r2SCAN+rVV10 gives Li6MgTe4 (space group R-3m) an E_f of -1.13 eV atom⁻¹.